Simulation summary

monoclinic NaYAs$_{2}$O$_{7}$ (#5), -1% [100] uniaxial strain; r2SCAN+D3(BJ)-ATM; computed band gap E$_{g}$ 4.6 eV
tetragonal ordered Ga$_{0.2}$Al$_{0.8}$P (#119); HSEsol; computed band gap E$_{g}$ 2.2 eV
monoclinic LiSbS (#11); TASK; computed band gap E$_{g}$ 0.0 eV
Ti2ZnN (P63/mmc); WC; computed band gap E$_{g}$ 0.0 eV